V2O3 (C2/c) by r2SCANh -> magnetization M 0.00 μ_B/atom
NiInO3 (Cc) by r2SCAN+U -> ρ 6.59 g/cm³, formation energy ΔEcp relative to the most competing phases 110 meV per atom, DOS at the Fermi level 0.02 per eV per atom
GaRhO3 (R-3), no spin by r2SCAN+U -> ρ 7.19 g/cm³
Mg2SiO3(OH)2 (P31m) by r2SCAN+rVV10 -> ΔEf -2.52 eV atom⁻¹